Computed values

ωB97M-V//ωB97X-D3(BJ) gives dissociative electron attachment to gas-phase RuOCl3 yielding RuOCl2⁻ + Cl (remark: not checked against measurements) a 0 K thermochemical limit for the reaction of -0.96 eV. PBE0-D3(BJ)//ωB97X-D3(BJ) predicts that the gas-phase ion-pair formation e⁻ + HfCp2(OH) → HfCp(OH)⁺ + Cp⁻ + e⁻ (remark: not checked against measurements) has a 0 K thermochemical limit for the reaction of 8.58 eV. r²SCAN-D4//ωB97X-D3(BJ) gives the gas-phase dissociative ionization e⁻ + HNsBu2 → CH3CHNHCH(CH3)CH2CH3 + C2H5⁺ + 2 e⁻ (parent molecule: di-sec-butylamine) a 0 K thermochemical limit for the reaction of 11.20 eV. ωB97M-V//ωB97X-D3(BJ) gives dissociative electron attachment to gas-phase CHBrI yielding CHBr⁻ + I (remark: not checked against measurements) a 0 K thermochemical limit for the reaction of 0.88 eV. B2GP-PLYP-D3(BJ)//ωB97X-D3(BJ) predicts that the gas-phase dissociative ionization e⁻ + MeNH2 → NHMe⁺ (rearranged) + H + 2 e⁻ (parent molecule: methylamine) (remark: this method's mean absolute error is over its lab check's limit) has a 0 K thermochemical limit for the reaction of 10.08 eV. PBE0-D3(BJ)//ωB97X-D3(BJ) gives the dissociative attachment process e + RhH(PF3) → H⁻ + Rh(PF3) in the gas phase (remark: not checked against measurements) a 0 K thermochemical limit for the reaction of 2.08 eV. CCSD(T)//ωB97X-D3(BJ) gives the gas-phase ion-pair formation e⁻ + GaO → Ga⁺ + O⁻ + e⁻ (remark: not checked against measurements) a 0 K thermochemical limit for the reaction of 8.72 eV. ωB97M-V//ωB97X-D3(BJ) gives the gas-phase reaction e + SiH(SiH3)2 → Si(SiH3)2 + H⁺ + 2e (remark: not checked against measurements) a 0 K thermochemical limit for the reaction of 16.41 eV. CCSD(T)//ωB97X-D3(BJ) gives the gas-phase dissociative electron attachment e⁻ + SiClBrI2 → SiClI2⁻ + Br (remark: not checked against measurements) a 0 K thermochemical limit for the reaction of 0.48 eV. PBE0-D3(BJ)//ωB97X-D3(BJ) gives the gas-phase dissociative ionization e⁻ + Sb(vinyl)Cl2 → Sb(vinyl)Cl + Cl⁺ + 2 e⁻ (remark: not checked against measurements) a 0 K thermochemical limit for the reaction of 16.30 eV. r²SCAN-D4//ωB97X-D3(BJ) predicts that dissociative electron attachment to gas-phase MoCl5(OH) yielding MoCl4(OH)⁻ + Cl (remark: not checked against measurements) has a 0 K thermochemical limit for the reaction of -2.05 eV. r²SCAN-D4//ωB97X-D3(BJ) gives the gas-phase dissociative electron attachment e⁻ + MeCH=NH → CH3CHN⁻ + H (parent molecule: ethanimine) (remark: not checked against measurements) a 0 K thermochemical limit for the reaction of 3.09 eV.